BiSrAsO6 [P312] was studied in BLYP, where its mean atomic volume equals 15.4 Å^3/atom. Al2SnSe [I-42d] was studied in DFT (LDA), where its mean atomic volume equals 26.3 Å^3/atom.